First-principles data

At the TPSS level, MgSnBi2 (space group I-42d) (at 6 GPa) shows a calculated bandgap of 0.0 eV. In the lab, Se (rhombohedral (Se6 rings), R-3) at ambient pressure shows a band gap of 1.9 eV. At the LC-ωPBE level, Se (space group R-3) (at 1.5 GPa) shows a calculated bandgap of 6.9 eV. Experimentally, unstrained ZnTiO3 (R-3) has a band gap of 3.1 eV. According to PBEsol+DMFT, LiNbO3-type zinc metatitanate (+1.2% uniaxial deformation along [0001]) has a calculated bandgap of 4.0 eV. According to r2SCAN meta-GGA, monoclinic CaSbO3 (space group C2/m, no. 12) has a calculated bandgap of 1.5 eV. At the HSEsol level, ZrAu2Al (space group P63/mmc) (-2.4% biaxial strain in the (0001) plane) shows a calculated bandgap of 0.0 eV. In the lab, AgGaO2 (β, cristobalite type) shows a band gap of 2.18 eV. At the r2SCAN meta-GGA level, trigonal AgGaO2 (silver gallate) (space group P3m1, no. 156) shows a calculated bandgap of 1.0 eV. According to r2SCAN meta-GGA, trigonal InGa2PAs2 (space group P3m1, no. 156) ((0001) biaxial strain, ε = -1.5%) has a calculated bandgap of 0.6 eV. According to HSE06 hybrid DFT, orthorhombic W9V2Nb (space group Immm, no. 71) (shear strain of +5.4% between the [010] and [001] directions) has a calculated bandgap of 0.0 eV. According to r2SCAN meta-GGA, rhombohedral Nb4Ta3C2N5 (space group R3m, no. 160) (8 GPa) has a calculated bandgap of 0.0 eV. At the HSE12s level, rhombohedral Hg2CdS2Se (space group R3m, no. 160) ((0001) biaxial strain, ε = -0.75%) shows a calculated bandgap of 0.7 eV. According to HSE06 hybrid DFT, SrAg2Sn3 (space group P6/mmm) has a calculated bandgap of 0.0 eV. At the HSEsol level, B2 RuGa (space group Pm-3m) (-0.75% biaxial strain in the (001) plane) shows a calculated bandgap of 0.0 eV. At the HSE06 hybrid DFT level, trigonal Ni3Co4Pt (space group P3m1, no. 156) shows a calculated bandgap of 0.0 eV. According to HSE12s, TaSn2S6 (space group R-3) (+1.5% shear strain between [11-20] and [0001]) has a calculated bandgap of 0.0 eV. At the HSE06 hybrid DFT level, TiW3S6Se2 (space group R-3m) shows a calculated bandgap of 0.0 eV. According to DFT-LDA, monoclinic C6Cl2N2S4 (space group P2_1/c, no. 14) (4 GPa) has a calculated bandgap of 0.4 eV. As measured, MgO (magnesia, Fm-3m) at ambient pressure has a band gap of 7.8 eV. According to LMBJ, B2 magnesia (12 GPa) has a calculated bandgap of 5.6 eV. At the r2SCAN+rVV10 level, monoclinic ordered Zr0.25Ti0.75S0.25Se1.75 (space group Cm, no. 8) shows a calculated bandgap of 0.0 eV. According to DFT-LDA, Ag2ZnGeS2Se2 (space group Fmm2) has a calculated bandgap of 0.0 eV. At the HSE03+SOC level, orthorhombic PdO2F (space group C222_1, no. 20) shows a calculated bandgap of 0.0 eV. According to DFT-LDA, TiSn2Te6 (space group R-3) has a calculated bandgap of 0.0 eV. As measured, unstrained IrNb (phase not stated) has a band gap of 0 eV (a metal, no gap). According to MN12-L, CuAu-type IrNb (+2% uniaxial deformation along [001]) has a calculated bandgap of 0.0 eV. In the lab, La2O3 (P-3m1) shows a band gap of 5.4 eV. According to HSE06 hybrid DFT, orthorhombic La2O3 (lanthanum(III) oxide) (space group Pnma, no. 62) has a calculated bandgap of 3.9 eV. According to HSE06 hybrid DFT, hexagonal AuLuSi (space group P-6m2, no. 187) (+2.25% strain along [0001], no Poisson relaxation) has a calculated bandgap of 0.0 eV.